| crystal | symmetry | functional | calculated smallest direct band-gap energy Eg,dir [eV] |
|---|---|---|---|
| H4 K3 Na1 | Pm-3m, no. 221 | hybrid DFT (HSE06) | 3.24 |